Simulation summary

CuCN2(100) surface [Cmcm, No. 63], 5.9 Å thick film by PBEsol (remark: doubtful: the cells may differ in a second way, such as a distortion that only some of them made, so their differences needn't come from the stated change) => E_surf 0.30 J m⁻²
MoW2N3 [C2, No. 5], neutral N vacancy, calculated in a cell of 36 atoms by HSE06 => density of states within about 0.4 eV of the Fermi energy 0.402 states/eV per atom
GaTaO4 [I41md], neutral Ta-on-Ga antisite, 48-atom cell, from the pure elements by r2SCAN => defect formation energy -1.34 eV
CuIrRu(110) surface [P4/nmm, No. 129], 7.6 Å thick film by r2SCAN => E_surf 2.82 J m⁻²
GaZn2Au, (110)-oriented slab, thickness: approx. 7 Å by r2SCAN => density of states within about 0.2 eV of the Fermi energy 0.287 states/eV per atom
BeSrSbH(11-20) surface [P3m1, No. 156], 4.2 Å thick film by PBEsol => conduction band minimum below the vacuum level 3.06 eV
Sc5As2Se2 [Cmce], V substituting for Sc (next to 4 As and 2 Se), 1 in 20 by HSE06 => density of states within about 0.4 eV of the Fermi energy 0.529 states/eV per atom
Cd3PbS4 [Cm, No. 8], substitutional Se on the S site (next to 3 Cd), on 1 of 16 sublattice sites by PBEsol => energy of substitution 0.24 eV
In2Ir(101) surface [I4/mcm, No. 140], 4.3 Å thick film by r2SCAN => work function φ 4.11 eV
Ta3CSe3 [R-3, No. 148] by vdW-DF3-opt2 => density of states within about 0.4 eV of the Fermi energy 0.408 states/eV per atom
Y3PSe2 [P-3m1, No. 164] by HSE06 => calculated VBM–CBM gap 0.00 eV
ScGeBiTe4 [R3m], sheet, 1 layer by rev-vdW-DF2 => cleaving energy 0.41 J m⁻²
Ba2AuN2 [P-1] by HSE06 => density of states within about 0.4 eV of the Fermi energy 0.365 states/eV per atom
ZnAuCsTe2 [Cmme, No. 67], substitutional Hg on the Au site, 12.5% Hg substitution by WC => net spin magnetic moment per cell 0.900 μB, largest local magnetic moment (spin contribution) 0.210 μB
TiF, substitutional Br on the F site in a sheet, on 1 of 18 sublattice sites by r2SCAN+SOC => density of states within about 0.4 eV of the Fermi energy 0.421 states/eV per atom
W7Mo [R-3m], neutral Mo-on-W antisite (site 1 of 3), 32-atom cell, W-rich by PBEsol => defect formation energy 0.04 eV
Al3Tl3Se4Te2 [Cm, No. 8] by r2SCAN+D3(BJ) => enthalpy of formation -0.44 eV/atom
MnYSiN(100) surface [P4/nmm, No. 129], 7.2 Å thick film by r2SCAN => density of states within about 0.2 eV of the Fermi energy 0.303 states/eV per atom, spin polarization near EF -3.46 %, largest local magnetic moment (spin contribution) 3.156 μB
SrBaSH2 [C2/m, No. 12] by PBEsol => compression modulus 40 GPa
SnSrS2(110) surface [P21/m, No. 11], 8.8 Å thick film by optB86b-vdW => conduction band minimum below the vacuum level 2.97 eV
CoC4N2H4Cl2 [Cmmm], sheet, 3 layers by r2SCAN+rVV10 (remark: doubtful: the cells may be in different spin or electronic states, so their differences needn't come from the stated change) => ionization potential (IP) 5.30 eV
Pb3Si3C4Ge2 [Cm] by LDA => density of states within about 0.4 eV of the Fermi energy 0.254 states/eV per atom
Sn3Pt2 [P63/mmc, No. 194], substitutional Rh on the Pt site, 25% Rh substitution by rev-vdW-DF2 => density of states within about 0.4 eV of the Fermi energy 0.349 states/eV per atom
BiSbSeTe2 [R-3m, No. 166] by r2SCAN+D3(BJ) => unit-cell edge length a 4.249 Å, unit-cell edge length c 61.23 Å, ρ 6.919 g cm⁻³, ⟨dNN⟩ 3.012 Å, mean spacing of neighbouring layers 10.21 Å
SnTiHfS6 [P3m1, No. 156], neutral Sn-on-Ti antisite, calculated in a cell of 36 atoms by r2SCAN+D3(BJ) => mean outward NN displacement Δr around the defect 0.093 Å, maximum atomic displacement in the host lattice 0.111 Å
Ni8Sn2Sb [Immm] by LDA => density of states within about 0.4 eV of the Fermi energy 0.775 states/eV per atom
RhIr4(10-11) surface [R-3m, No. 166], 7.0 Å thick film by mBEEF => density of states within about 0.2 eV of the Fermi energy 1.285 states/eV per atom
Hg2AgBSe4 [I-4, No. 82] by r2SCAN => mean atomic volume 24.2 Å³ per atom
Ag2Se [Pnma], (100) surface, 10.5 Å film by TM (remark: doubtful: it includes the strain energy of another functional's geometry) => E_surf 0.31 J m⁻²
Sn2SrTe3(100) surface [Immm, No. 71], 9.1 Å thick film by PBEsol => E_surf 0.32 J m⁻²
NbTaCu6Se8 [I-4m2, No. 119], substitutional Sb on the Se site (next to 3 Cu and 1 Ta), on 1 of 16 sublattice sites by r2SCAN (remark: doubtful) => net spin magnetic moment per cell 0.222 μB, largest local magnetic moment (spin contribution) 0.028 μB
Pt3TeS4Se [R3, No. 146], atomically thin sheet, 2 monolayers by HSE06+D3 => cleaving energy 0.45 J m⁻²